First-principles data

OH-terminated amorphous HfO₂ (6.7 OH nm⁻²), reaction C5H13O3Si* + H2O → C5H14O3Si + OH* at a full inhibitor layer of trimethoxy(propyl)silane (bound by Si(nPr)(OMe)3 + H* → SiC5H13O2* + CH4O; 2.5 per nm²), 1.19 nm² supercell by r2SCAN+rVV10 (remark: one patch of a glass that a learned potential made) => length of the new O-Hf bond in the product 2.04 Å
gaseous Ti(SH)3, name: tris(sulfanyl)titanium by binary-encounter-Bethe (BEB) theory on Hartree-Fock orbitals with an ωB97M-V threshold (remark: not checked against measurements; its ionization threshold is unsure; Hartree-Fock's electronic state may differ from DFT's) => total electron-impact ionization cross section at 70 eV 15.4 Å², total electron-impact ionization cross section at 100 eV 14.5 Å², total electron-impact ionization cross section at 200 eV 11.0 Å², total electron-impact ionization cross section at 500 eV 6.24 Å², total electron-impact ionization cross section at 1000 eV 3.73 Å²
SiO₂ (amorphous, Si-CH₃ coverage 4.1 nm⁻²), etch step (*O)2Si(CH3)2 + HF(g) + HF(g) → (*O)SiF(CH3)2 + *OH + HF(g) (HF breaking the Si-O back bond, with a second HF as the proton's relay), site: Si, initial bonds: O 1.64 Å, O 1.65 Å, C 1.84 Å, C 1.85 Å, bond broken: 1.65 Å, cell area: 1.45 nm² by r2SCAN+rVV10 (remark: this method missed its lab check on barriers; may include the release of crowding strain; one patch of a glass that a learned potential made; one site of one small amorphous model) => activation barrier (from the adsorbed state) 1.02 eV, transition-state energy (relative to the separated reactants) 0.06 eV, reverse barrier (from the adsorbed products) 1.01 eV, overall barrier (largest rise from any state to a later one, desorption included) 1.02 eV
CH₂NH* → CH₂* + NH* on the Mo/N-terminated β-Mo₂N(001) surface by optB88-vdW//rev-vdW-DF2 (remark: not checked against measurements) => reaction energy (each species adsorbed separately) -0.28 eV